DFT results

When TaWAl6 intermetallic in C2/m, #12 is calculated with PBEsol, the ⟨dNN⟩ (Ta site, 12-fold coordination) is 2.803 Å.